Calculated properties

Calculations on Ca2GeTeO7 (space group Imma) (carriers: both) with HSE06 yield a least vertical distance from the holes' band to the next, near its edge, in HSE06 of 0.13 eV.
With HSE06, we obtain for NaCl-type sodium hydride (remark: or more) a least vertical distance from the holes' band to the next, near its edge, in HSE06 of 3.00 eV.